DFT results

Q: What does HSE06 ΔSCF on r²SCAN+rVV10 geometries give for a Si atom (in H2ISi; bonded to 2 H and I, and to Si of the surface) of the adsorbed product of the step Si-H* + SiH2I2 → Si-SiH2I* + HI on Si(100)-(2×1):H with H–Si–Si–H dimers (surface coverage 0.85 nm⁻²) (remark: its lab check passed, but had no case like this; the product may have lower forms)?
A: The core-level Si 2p3/2 binding energy (from the vacuum level of the adsorbate-free surface, calibrated to one measured line) is 105.42 eV and the core-level Si 2p3/2 binding-energy shift (relative to the substrate's own line) is 1.51 eV.

Task: estimate the r²SCAN ΔSCF on r²SCAN+rVV10 geometries result for a surface Si atom (bonded to 4 O, and to N of the adsorbate; 1.5 Å below the adsorbate-free surface's top heavy atom) beside intact adsorbed pyridine on dried a-SiO2 slab with a free OH coverage of 1.4 nm⁻² and strained Si exposed at the surface (surface coverage 0.69 nm⁻²) (remark: its lab check passed, but had no case like this; one small patch, and a learned potential made the glass; the surface is metastable, as it has a lower form).
Answer: core-level Si 2p3/2 binding energy (from the vacuum level of the adsorbate-free surface, calibrated to one measured line) 109.10 eV, core-level Si 2p3/2 binding-energy shift (relative to the substrate's own line) 0.28 eV, initial-state part of the Si 2p3/2 shift (relative to the substrate's own line) 0.63 eV and final-state (screening) part of the Si 2p3/2 shift (relative to the substrate's own line) -0.35 eV

Q: What does PBEsol ΔSCF on r²SCAN+rVV10 geometries give for a Si atom (in Cl2Si; bonded to 2 Cl, and to 3 Ru of the surface) of reacted SiHCl3 (split into Cl2Si (on Ru), H (on Ru) and Cl (on Ru)) on pristine ruthenium (0001) substrate (surface coverage 0.99 nm⁻²) (remark: its lab check passed, but had no case like this; other products may be lower)?
A: The core-level Si 2p3/2 binding energy (from the Fermi level, calibrated to one measured line) is 100.22 eV.

Q: What does PBEsol ΔSCF on r²SCAN+rVV10 geometries give for a surface Si atom (bonded to 3 N, and to Cl of the adsorbate; 0.3 Å below the adsorbate-free surface's top heavy atom) beside reacted SiCl4 (split into Cl3Si (on N and Si) and Cl (on Si)) on bare (0001) β-Si3N4 (surface coverage 0.67 nm⁻²) (remark: its lab check passed, but had no case like this; the surface is metastable, as it has a lower form; other products may be lower)?
A: The core-level Si 2p3/2 binding energy (from the vacuum level of the adsorbate-free surface, calibrated to one measured line) is 107.20 eV and the core-level Si 2p3/2 binding-energy shift (relative to the substrate's own line) is 0.48 eV.

Task: estimate the PBEsol ΔSCF on r²SCAN+rVV10 geometries result for a Si atom (in F3Si; bonded to 3 F, and to O and F of the surface) of reacted SiF4 (split into F3Si (on Al, F and O) and F (on Al)) on amorphous Al2O3 surface with F at an areal density of 7.2 atoms/nm² (surface coverage 0.90 nm⁻²) (remark: its lab check passed, but had no case like this; one small patch, and a learned potential made the glass; the surface is metastable, as it has a lower form; other products may be lower).
Answer: core-level Si 2p3/2 binding energy (from the vacuum level of the adsorbate-free surface, calibrated to one measured line) 110.60 eV

Task: estimate the r²SCAN ΔSCF on r²SCAN+rVV10 geometries result for a Si atom (in C3H9Si; bonded to 3 C, and to O of the surface) of the adsorbed product of the step O-H* + SiMe3(NMe2) → O-SiMe3* + HNMe2 on surface-hydroxylated bixbyite-structured In2O3(111) bearing 3.4 bridge-bonded OH per nm² (surface coverage 0.56 nm⁻²) (remark: its lab check passed, but had no case like this; the product may have lower forms).
Answer: core-level Si 2p3/2 binding energy (from the vacuum level of the adsorbate-free surface, calibrated to one measured line) 104.87 eV

Task: estimate the PBEsol ΔSCF on r²SCAN+rVV10 geometries result for a surface Si atom (bonded to 4 Ni and Si, and to N of the adsorbate; level with the adsorbate-free surface's top heavy atom) beside intact adsorbed SiH2(NMe2)2 on clean (010) face of orthorhombic NiSi (Pnma, shortest axis b) (surface coverage 0.89 nm⁻²) (remark: its lab check passed, but had no case like this; the thin slab distorts; the surface is metastable, as it has a lower form).
Answer: core-level Si 2p3/2 binding energy (from the Fermi level, calibrated to one measured line) 100.29 eV and core-level Si 2p3/2 binding-energy shift (relative to the substrate's own line) 0.53 eV

Task: estimate the PBEsol ΔSCF on r²SCAN+rVV10 geometries result for a Si atom (bonded to 3 H and N, and to O of the surface) of intact adsorbed trisilylamine on bare a-InGaZnO4 (surface coverage 0.86 nm⁻²) (remark: its lab check passed, but had no case like this; one small patch, and a learned potential made the glass; at best metastable, as a reacted form is lower).
Answer: core-level Si 2p3/2 binding energy (from the vacuum level of the adsorbate-free surface, calibrated to one measured line) 106.61 eV

Task: estimate the HSE06 ΔSCF on r²SCAN+rVV10 geometries result for a Si atom (bonded to 3 O and C) of gaseous trimethoxy(propyl)silane (Si(nPr)(OMe)3) (one molecule in free space).
Answer: core-level Si 2p3/2 binding energy (from the vacuum level, calibrated to one measured line) 107.17 eV and core-level Si 2p3/2 binding-energy shift (relative to Si bonded to 4 H in gaseous SiH4) 0.07 eV

Task: estimate the PBEsol ΔSCF on r²SCAN+rVV10 geometries result for a Si atom (in SiH3; bonded to 3 H, and to Ge of the surface; one of 2 alike) of reacted Si2H6 (split into 2 × SiH3 (on Ge)) on clean (100) surface of germanium with p(2×2) ordering of buckled dimers (surface coverage 0.78 nm⁻²) (remark: its lab check passed, but had no case like this; other products may be lower).
Answer: core-level Si 2p3/2 binding energy (from the vacuum level of the adsorbate-free surface, calibrated to one measured line) 104.70 eV

Q: What does r²SCAN ΔSCF on r²SCAN+rVV10 geometries give for a surface Si atom (bonded to 3 Co, and to N of the adsorbate; 0.2 Å above the adsorbate-free surface's top heavy atom) beside intact adsorbed Ta(NMe2)5 on (111)-oriented CoSi2 with a bare surface ending in the atomic planes Si, Co, Si (surface coverage 0.91 nm⁻²) (remark: its lab check passed, but had no case like this; at best metastable, as a reacted form is lower)?
A: The core-level Si 2p3/2 binding energy (from the Fermi level, calibrated to one measured line) is 99.31 eV, the core-level Si 2p3/2 binding-energy shift (relative to the substrate's own line) is -0.08 eV, the initial-state part of the Si 2p3/2 shift (relative to the substrate's own line) is 0.08 eV and the final-state (screening) part of the Si 2p3/2 shift (relative to the substrate's own line) is -0.16 eV.

Task: estimate the r²SCAN ΔSCF on r²SCAN+rVV10 geometries result for a surface Si atom (bonded to 2 Si and 3 Ti, and to N of the adsorbate; 0.1 Å below the adsorbate-free surface's top heavy atom; one of 2 alike) beside adsorbed atomic N on clean C54-TiSi2(001) slab (surface coverage 0.64 nm⁻²) (remark: its lab check passed, but had no case like this; the thin slab distorts; the surface is metastable, as it has a lower form).
Answer: core-level Si 2p3/2 binding energy (from the Fermi level, calibrated to one measured line) 99.54 eV, core-level Si 2p3/2 binding-energy shift (relative to the substrate's own line) 0.56 eV, initial-state part of the Si 2p3/2 shift (relative to the substrate's own line) 0.46 eV and final-state (screening) part of the Si 2p3/2 shift (relative to the substrate's own line) 0.10 eV

Task: estimate the r²SCAN ΔSCF on r²SCAN+rVV10 geometries result for a Si atom (in C3H10NSi; bonded to N and 3 C) of reacted SiMe3(NHSiMe3) (split into C3H9Si (on O) and C3H10NSi (on Hf)) on bare monoclinic HfO2(-111) (coverage 0.76 per nm²) (remark: its lab check passed, but had no case like this; other products may be lower).
Answer: core-level Si 2p3/2 binding energy (from the vacuum level of the adsorbate-free surface, calibrated to one measured line) 105.14 eV

Q: What does r²SCAN ΔSCF on r²SCAN+rVV10 geometries give for a surface Si atom (bonded to O and 3 C; 1.6 Å below the surface's top heavy atom; one of 12 alike) of 4H-SiC(0001), with one OH on each top Si atom (remark: an idealized termination)?
A: The core-level Si 2p3/2 binding energy (from the vacuum level, calibrated to one measured line) is 105.71 eV, the core-level Si 2p3/2 binding-energy shift (relative to the substrate's own line) is 0.38 eV, the initial-state part of the Si 2p3/2 shift (relative to the substrate's own line) is 0.01 eV and the final-state (screening) part of the Si 2p3/2 shift (relative to the substrate's own line) is 0.37 eV.

Q: What does PBEsol ΔSCF on r²SCAN+rVV10 geometries give for a Si atom (in Cl2Si; bonded to 2 Cl, and to 4 W of the surface) of reacted Si2Cl6 (split into ClSi (on W), Cl2Si (on W) and 3 × Cl (on W)) on pristine tungsten (110) substrate (surface coverage 0.88 nm⁻²) (remark: its lab check passed, but had no case like this; other products may be lower)?
A: The core-level Si 2p3/2 binding energy (from the Fermi level, calibrated to one measured line) is 100.25 eV.

Task: estimate the RPBE ΔSCF on r²SCAN+rVV10 geometries result for a Si atom (bonded to 2 Cl, and to 3 Cu of the surface) of intact adsorbed SiCl2 on pristine copper (111) substrate (surface coverage 1.14 nm⁻²) (remark: its lab check passed, but had no case like this; at best metastable, as a reacted form is lower).
Answer: core-level Si 2p3/2 binding energy (from the Fermi level, calibrated to one measured line) 100.40 eV

Q: What does PBEsol ΔSCF on r²SCAN+rVV10 geometries give for a surface Si atom (bonded to Cl and 3 Ge; 2.0 Å below the surface's top heavy atom) of Cl/Si0.5Ge0.5(100)-(2×1) with two Cl per dimer, one on each atom (remark: one random arrangement of the alloy)?
A: The core-level Si 2p3/2 binding energy (from the vacuum level, calibrated to one measured line) is 106.09 eV and the core-level Si 2p3/2 binding-energy shift (relative to the substrate's own line) is 0.73 eV.

Q: What does r²SCAN ΔSCF on r²SCAN+rVV10 geometries give for a Si atom (in Cl2HSi; bonded to H and 2 Cl, and to O of the surface) of reacted SiHCl3 (split into Cl2HSi (on O) and Cl (on Mo)) on Mo(110) surface with a 1/2 ML (2×1) oxygen overlayer in threefold sites (surface coverage 0.89 nm⁻²) (remark: its lab check passed, but had no case like this; other products may be lower)?
A: The core-level Si 2p3/2 binding energy (from the Fermi level, calibrated to one measured line) is 102.85 eV.

Task: estimate the PBEsol ΔSCF on r²SCAN+rVV10 geometries result for a Si atom (bonded to 2 H, and to Ti of the surface) of intact adsorbed SiH2I2 on clean TiN(100) (surface coverage 0.86 nm⁻²) (remark: its lab check passed, but had no case like this; partly dissociated, with a bond stretched by over 18%).
Answer: core-level Si 2p3/2 binding energy (from the Fermi level, calibrated to one measured line) 99.77 eV

Task: estimate the RPBE ΔSCF on r²SCAN+rVV10 geometries result for a Si atom (bonded to F and 3 C) of gaseous fluorotrimethylsilane (SiMe3F) (isolated molecule).
Answer: core-level Si 2p3/2 binding energy (from the vacuum level, calibrated to one measured line) 106.94 eV and core-level Si 2p3/2 binding-energy shift (relative to Si bonded to 4 H in gaseous SiH4) -0.16 eV